Simulation summary

The (Ge_Si–Cu_i) defect complex in low quartz (silicon dioxide) (charge 0, spin 1/2, about C1 symmetry) was studied in PBEsol on HSE06 geometries (remark: this charge is never the stable one), where its net spin on all the Cu atoms equals 0.31 electrons, its net spin on all the Ge atoms equals 0.22 electrons, its net spin on all the O atoms equals 0.45 electrons and its net spin on all the Si atoms equals 0.02 electrons.